With RPBE on r2SCAN geometries, we obtain for dissolved V in TiSi2 (Cmcm) (rich limits set by the pure elements or spontaneous vacancies, ignoring other compounds) (remark: the same calculation in r2SCAN missed its lab check; this route is in doubt) a Q (V_Ti mechanism, equilibrium, Ti-rich, from the most stable site) of 7.62 eV and an equilibrium Ea for Ti-vacancy-assisted diffusion from the ground-state site, Si-rich of 5.44 eV.

Calculations on solute Pd atoms in dititanium nitride (P42/mnm) (rich limits set by the pure elements or spontaneous vacancies, ignoring other compounds) with PBEsol on r2SCAN geometries (remark: the same calculation in r2SCAN missed its lab check) yield a Q (V_Ti mechanism, equilibrium, Ti-rich, from the most stable site) of 5.86 eV and an equilibrium Ea for Ti-vacancy-assisted diffusion from the ground-state site, N-rich of 3.65 eV.

With DFT (r2SCAN), we obtain for solute Nb atoms in titanium monosilicide (Pnma) (rich limits set by the pure elements or spontaneous vacancies, ignoring other compounds) (remark: this method missed its lab check) a Q (V_Ti mechanism, equilibrium, Ti-rich, from the most stable site) of 7.23 eV and an equilibrium Ea for Ti-vacancy-assisted diffusion from the ground-state site, Si-rich of 5.62 eV.